Computed values

formula & space group & system & theory & result \\
\hline
TiSn & I4/mmm & - & r2SCAN meta-GGA & DOS within ~0.2 eV of E_F 0.897 states/eV per atom; mean Fermi velocity ⟨v_F⟩ 3.385 10⁵ m/s; Drude ħω_p (rms average over x, y and z) 4.307 eV; in-plane Drude plasma frequency 5.022 eV; unscreened plasma frequency along c 2.282 eV; ρ_0λ averaged over transport directions 12.76 10⁻¹⁶ Ω m² \\
MnP-type tungsten phosphide & - & [100] axis strained uniaxially by -2% & r2SCAN meta-GGA & DOS within ~0.2 eV of E_F 0.373 states/eV per atom; total energy per atom referenced to zero strain 4.834 meV per atom; uniaxial normal stress (compression negative) -5.452 GPa \\
WRu3 & Pm-3m & - & AM05 & DOS within ~0.2 eV of E_F 0.861 states/eV per atom; mean Fermi velocity ⟨v_F⟩ 5.061 10⁵ m/s \\
Sn7C & Pmm2 & [001] axis strained uniaxially by +1.5% & MS2 & DOS within ~0.2 eV of E_F 0.191 states/eV per atom \\
PdTe2 (palladium ditelluride) & P-3m1 & [11-20] axis strained uniaxially by -1% & r2SCAN meta-GGA & DOS within ~0.2 eV of E_F 0.460 states/eV per atom; mean Fermi velocity ⟨v_F⟩ 6.527 10⁵ m/s; total energy per atom referenced to zero strain 0.582 meV per atom; uniaxial normal stress (compression negative) -0.819 GPa \\
TiP-type zirconium monoarsenide & - & - & HSE06 hybrid DFT & DOS within ~0.2 eV of E_F 0.243 states/eV per atom \\
Cu2In & Fd-3m & - & r2SCAN meta-GGA & DOS within ~0.2 eV of E_F 0.223 states/eV per atom; Drude ħω_p (rms average over x, y and z) 6.494 eV; ρ_0λ averaged over transport directions 12.34 10⁻¹⁶ Ω m² \\
NbW2 & Fd-3m & - & DFT (PBEsol) & DOS within ~0.2 eV of E_F 1.152 states/eV per atom; Drude ħω_p (rms average over x, y and z) 3.584 eV; ρ_0λ averaged over transport directions 10.44 10⁻¹⁶ Ω m² \\
BaEu3Zn2 & P4mm & - & r2SCAN meta-GGA & DOS within ~0.2 eV of E_F 1.094 states/eV per atom; spin polarization near the Fermi level 12.77 %; Hill shear modulus 13.93 GPa; E_Hill 33.48 GPa; elastic stiffness coefficient c11 39.86 GPa; elastic stiffness coefficient c12 12.40 GPa \\
Sr4ZnIn & P4/mmm & [001] axis strained by +2.4%, remaining dimensions unchanged & r²SCAN+SOC & DOS within ~0.2 eV of E_F 0.797 states/eV per atom; total energy per atom referenced to zero strain 2.465 meV per atom; uniaxial normal stress (compression negative) 0.710 GPa \\
Sc2NbZn & P4/mmm & -3.6% biaxial strain in the (100) plane & TPSS & DOS within ~0.2 eV of E_F 0.901 states/eV per atom; mean Fermi velocity ⟨v_F⟩ 3.095 10⁵ m/s \\
VPtNi & P-6m2 & - & HISS & DOS within ~0.2 eV of E_F 0.453 states/eV per atom; mean Fermi velocity ⟨v_F⟩ 6.464 10⁵ m/s \\